DFT results

compound & space group & method & remark & energy of mixing ΔE$_{mix}$ (reference states: SnHgS$_{2}$ and SnPbS$_{2}$, both in space group P-3m1) [meV/atom] \\
\hline
Pb$_{2}$HgSn$_{3}$S$_{6}$ & P-31m & r2SCAN meta-GGA & doubtful: the cell and its end members may not have kept one structure & 57.83 \\